Task: estimate the r2SCAN result for LiPr2OsO6 (P2_1/c).
Answer: mean Bader charge on lithium atoms 0.91 e, mean Bader charge on praseodymium atoms 2.23 e, mean Bader charge on osmium atoms 2.25 e and mean Bader charge on oxygen atoms -1.27 e

Task: estimate the r2SCAN result for Nb4FeGe3 (I4/mcm).
Answer: mean Bader charge on niobium atoms 0.78 e, mean Bader charge on iron atoms 0.18 e and mean Bader charge on germanium atoms -1.10 e

Q: What does r2SCAN give for LiAg2CuCl4 (Pmn2_1)?
A: The mean Bader charge on lithium atoms is 0.90 e, the mean Bader charge on silver atoms is 0.58 e, the mean Bader charge on copper atoms is 0.65 e and the mean Bader charge on chlorine atoms is -0.68 e.

Task: estimate the r2SCAN result for MgF2 (Imma).
Answer: mean Bader charge on magnesium atoms 1.80 e and mean Bader charge on fluorine atoms -0.90 e

Q: What does r2SCAN give for Co2AlB2 (Cmmm)?
A: The mean Bader charge on cobalt atoms is -0.39 e, the mean Bader charge on aluminum atoms is 1.85 e and the mean Bader charge on boron atoms is -0.53 e.

Task: estimate the r2SCAN result for TaCuAu4 (P4/mmm).
Answer: mean Bader charge on tantalum atoms 1.23 e, mean Bader charge on copper atoms 0.39 e and mean Bader charge on gold atoms -0.40 e

Task: estimate the r2SCAN result for CaLaY2 (R-3m).
Answer: mean Bader charge on calcium atoms 0.99 e, mean Bader charge on lanthanum atoms -0.26 e and mean Bader charge on yttrium atoms -0.35 e

Task: estimate the r2SCAN result for Y7Zn3 (Amm2).
Answer: mean Bader charge on yttrium atoms 0.77 e and mean Bader charge on zinc atoms -1.73 e

Task: estimate the r2SCAN+rVV10 result for Sn4SbTe2Se (P2/m).
Answer: mean Bader charge on tin atoms 0.66 e, mean Bader charge on antimony atoms -0.51 e, mean Bader charge on tellurium atoms -0.63 e and mean Bader charge on selenium atoms -0.88 e

Q: What does r2SCAN+rVV10 give for C6H5Cl3Se (P-1)?
A: The mean Bader charge on carbon atoms is -0.05 e, the mean Bader charge on hydrogen atoms is 0.08 e, the mean Bader charge on selenium atoms is 1.11 e and the mean Bader charge on chlorine atoms is -0.40 e.

Task: estimate the r2SCAN result for Zr2Ta (Cm).
Answer: mean Bader charge on zirconium atoms 0.52 e and mean Bader charge on tantalum atoms -1.03 e

Q: What does r2SCAN give for MgPtAuIn (P4mm)?
A: The mean Bader charge on magnesium atoms is 1.64 e, the mean Bader charge on platinum atoms is -1.33 e, the mean Bader charge on gold atoms is -1.08 e and the mean Bader charge on indium atoms is 0.77 e.

Q: What does r2SCAN give for GdPdSbO6 (P312)?
A: The mean Bader charge on gadolinium atoms is 2.29 e, the mean Bader charge on palladium atoms is 1.53 e, the mean Bader charge on antimony atoms is 3.04 e and the mean Bader charge on oxygen atoms is -1.14 e.

Task: estimate the r2SCAN+U result for WMoF6 (R-3).
Answer: mean Bader charge on tungsten atoms 2.27 e, mean Bader charge on molybdenum atoms 2.22 e and mean Bader charge on fluorine atoms -0.75 e

Q: What does r2SCAN give for UMo13P9 (P-6m2)?
A: The mean Bader charge on uranium atoms is 1.36 e, the mean Bader charge on molybdenum atoms is 0.61 e and the mean Bader charge on phosphorus atoms is -1.04 e.

Q: What does r2SCAN give for Ta3MnRu4 (Pmmm)?
A: The mean Bader charge on tantalum atoms is 1.28 e, the mean Bader charge on manganese atoms is 0.68 e and the mean Bader charge on ruthenium atoms is -1.13 e.

Q: What does r2SCAN give for BaFeN3 (C2/m)?
A: The mean Bader charge on barium atoms is 1.49 e, the mean Bader charge on iron atoms is 0.89 e and the mean Bader charge on nitrogen atoms is -0.79 e.

Task: estimate the r2SCAN+rVV10 result for Ba6PtP2 (C2/m).
Answer: mean Bader charge on barium atoms 0.92 e, mean Bader charge on platinum atoms -1.75 e and mean Bader charge on phosphorus atoms -1.90 e

Q: What does r2SCAN give for Sr2Pd4AgGa3 (P-4m2)?
A: The mean Bader charge on strontium atoms is 1.43 e, the mean Bader charge on palladium atoms is -0.81 e, the mean Bader charge on silver atoms is -0.23 e and the mean Bader charge on gallium atoms is 0.20 e.

Q: What does r2SCAN give for Mg5Zn2 (C2/c)?
A: The mean Bader charge on magnesium atoms is 1.32 e and the mean Bader charge on zinc atoms is -3.30 e.

Q: What does r2SCAN+rVV10 give for Rh4InBi12 (Im-3)?
A: The mean Bader charge on rhodium atoms is -0.57 e, the mean Bader charge on indium atoms is 0.34 e and the mean Bader charge on bismuth atoms is 0.16 e.

Task: estimate the r2SCAN+U result for Fe6OF11 (P1).
Answer: mean Bader charge on iron atoms 1.67 e, mean Bader charge on oxygen atoms -1.22 e and mean Bader charge on fluorine atoms -0.80 e

Q: What does r2SCAN+U+rVV10 give for Cs2CoBr4Cl2 (Immm)?
A: The mean Bader charge on cesium atoms is 0.85 e, the mean Bader charge on cobalt atoms is 1.17 e, the mean Bader charge on bromine atoms is -0.43 e and the mean Bader charge on chlorine atoms is -0.58 e.

Task: estimate the r2SCAN result for Ba2Rh3Sn5 (Ibam).
Answer: mean Bader charge on barium atoms 1.22 e, mean Bader charge on rhodium atoms -0.89 e and mean Bader charge on tin atoms 0.05 e

Task: estimate the r2SCAN+rVV10 result for La4N2Te3 (Pnma).
Answer: mean Bader charge on lanthanum atoms 1.79 e, mean Bader charge on nitrogen atoms -1.69 e and mean Bader charge on tellurium atoms -1.26 e

Task: estimate the r2SCAN result for MgPt6Sb (P4/mmm).
Answer: mean Bader charge on magnesium atoms 1.66 e, mean Bader charge on platinum atoms -0.46 e and mean Bader charge on antimony atoms 1.09 e

Q: What does r2SCAN give for Li6SeO6 (R-3)?
A: The mean Bader charge on lithium atoms is 0.89 e, the mean Bader charge on selenium atoms is 2.85 e and the mean Bader charge on oxygen atoms is -1.37 e.

Task: estimate the r2SCAN result for Bi2ReO6 (Aea2).
Answer: mean Bader charge on bismuth atoms 2.00 e, mean Bader charge on rhenium atoms 2.89 e and mean Bader charge on oxygen atoms -1.15 e

Q: What does r2SCAN give for Sc4CoRh2Au (R-3m)?
A: The mean Bader charge on scandium atoms is 1.56 e, the mean Bader charge on cobalt atoms is -1.07 e, the mean Bader charge on rhodium atoms is -1.75 e and the mean Bader charge on gold atoms is -1.67 e.

Task: estimate the r2SCAN result for La2Au4ZnGe3 (P-4m2).
Answer: mean Bader charge on lanthanum atoms 1.65 e, mean Bader charge on gold atoms -0.93 e, mean Bader charge on zinc atoms 0.33 e and mean Bader charge on germanium atoms 0.03 e

Q: What does r2SCAN give for NaH4F5 (I4_1/a)?
A: The mean Bader charge on sodium atoms is 0.93 e, the mean Bader charge on hydrogen atoms is 0.75 e and the mean Bader charge on fluorine atoms is -0.79 e.

Task: estimate the r2SCAN+rVV10 result for NaPbI3 (R3c).
Answer: mean Bader charge on sodium atoms 0.86 e, mean Bader charge on lead atoms 1.03 e and mean Bader charge on iodine atoms -0.63 e